[DFT-r2SCAN] Mo Σ13(510) GB with interstitial C at site 1 and substitutional C at the small-volume site: per-defect segregation energy = -1.53 eV, boundary energy γ = 0.0146 J m-2, excess free volume = 0.771 Å, resistance-area product = 0.9773 fΩ m²
[PET-MAD (a learned potential)] Σ9(114) grain boundary in Cu with S for its roomy atom and its tight atom taken out, in a 2-fold cell: per-defect segregation energy = -0.108 eV, excess free volume = 0.570 Å
[LDA (Quantum ESPRESSO, on a learned potential's structure)] Mo Σ5(310) GB with S inserted into cavity 3: per-defect segregation energy = -2.55 eV, boundary energy γ = -0.887 J m-2
[PET-MAD (a learned potential)] Σ5(210) Cu grain boundary with C at interstitial sites 1 and 3 (2-fold supercell): per-defect segregation energy = -0.312 eV, boundary energy γ = 0.622 J m-2, excess free volume = 0.622 Å
[DFT-r2SCAN] a Σ27(115) grain boundary in Co with Si for its tight atom: per-defect segregation energy = -0.273 eV, boundary energy γ = 0.789 J m-2, excess free volume = 0.736 Å
[PET-MAD (a learned potential)] Σ7(123) grain boundary in Mo with C in hole 1 and C in hole 3 and S for its roomy atom: per-defect segregation energy = -1.52 eV, excess free volume = 1.15 Å
[PET-MAD (a learned potential)] W Σ3(112) grain boundary with S substituted at the loose site: per-defect segregation energy = -1.34 eV, excess free volume = 1.09 Å
[PET-MAD (a learned potential)] a (11-21) grain boundary in Ru with S for its roomy atom and S for its tight atom: per-defect segregation energy = -0.902 eV, boundary energy γ = -0.696 J m-2, excess free volume = 1.20 Å